DFT results

At the r2SCAN level, Sb segregated at the Σ9 (221)[1-10] symmetric tilt grain boundary in bcc Mo (substituting for Mo 1.8 Å from the boundary plane, one solute atom per 0.89 nm²) (remark: this method missed its lab check) shows an energy change on moving the solute from a substitutional site in bulk Mo to the segregation site of -0.72 eV.